Calculated properties

We ran DFT (r2SCAN) on ZrPt2 (I4/mmm) and found that its volume is 17 Å³ per atom. We ran hybrid DFT (HSE06) on Sc₂AlN₃ (C2/m, No. 12) and found that its calculated smallest direct gap is 2.414 eV and its hole mass (harmonic mean over directions) is 0.418 m_e.